Crystal  Space group  Case  Functional  Result  experimental value
Lu2NiO5  P42/mbc  -  r²SCAN+U  theoretical smallest valence-to-conduction band separation at the same k-point 1.04 eV  -
CeIr2  Fd-3m  no spin  DFT-r2SCAN  compression modulus 211 GPa  -
ScNbCu2Al2  I-42d  -  DFT-r2SCAN  rigidity modulus 65 GPa; modulus of elasticity 165 GPa  -
Li₄Pm₂TlIn  P4/mmm  (1 1 0) face  r²SCAN+rVV10  E_vac − EF 3.06 eV  -
diiron trioxide  C2/m  -  r²SCAN+U  maximum local magnetic moment 4.06 Bohr magnetons; saturation magnetization 0.00 T; energy advantage of parallel spin alignment over the best alternative arrangement -214 meV per magnetic atom  Fe2O3 (maghemite (γ)): saturation magnetisation 0.5 T; Fe2O3 (α, corundum, R-3c): ordered moment 5 μB (for Fe)
KCu₂Cl₄F  P4/mmm  -  DFT-r2SCAN  theoretical VBM–CBM gap 0.00 eV  -
Mg₉Mn₆V₅O₂₀  I4̄m2  -  r²SCAN+U  rigidity modulus 102 GPa; modulus of elasticity 254 GPa  -
Cr₂Ge  P4/nmm  -  DFT-r2SCAN  maximum local magnetic moment 3.17 Bohr magnetons; saturation magnetization 0.00 T; Fermi-level spin polarization magnitude 0.00 %  -
Sn2O4Se  Cm  -  PET-MAD, harmonic, on a structure that the potential relaxed and DFT didn't  lowest zone-center optical phonon frequency (MLIP, imaginary shown as negative) 10 cm⁻¹; highest zone-centre mode wavenumber from an ML force field neglecting LO/TO splitting 760 cm⁻¹; lowest cell-doubling zone-boundary phonon frequency (MLIP, imaginary modes shown as negative) -176 cm⁻¹; MLIP minimum phonon frequency ω_min (negative if imaginary, otherwise 0) -176 cm⁻¹; maximum phonon frequency (machine-learning potential) 773 cm⁻¹  -
beryllium selenate  I4̄  -  DFT-HSE06  theoretical smallest valence-to-conduction band separation at the same k-point 6.91 eV  -
FeBi3  Pnma  -  r²SCAN+rVV10  maximum local magnetic moment 2.50 Bohr magnetons; saturation magnetization 0.00 T; Fermi-level spin polarization magnitude 0.00 %; energy advantage of parallel spin alignment over the best alternative arrangement -10 meV per magnetic atom  -
Ge2SiP4  Pnma  -  r²SCAN+rVV10  net magnetization 0.00 μ_B/atom  -